Calculated properties

* an O vacancy near the interface of amorphous Al2O3 on monolayer WSe2, 4.8 Å into the amorphous Al2O3 from interface 1, at a site bonded to 3 Al: TASK (remark: one site in one model; shallow levels aren't counted; includes a wider rearrangement of the stack; a lower structure may be missing) most stable charge state for E$_F$ at the valence band maximum of monolayer WSe$_2$ 2 e, lowest-energy charge state when the Fermi level is at the conduction band edge of the WSe$_2$ monolayer 0.00 e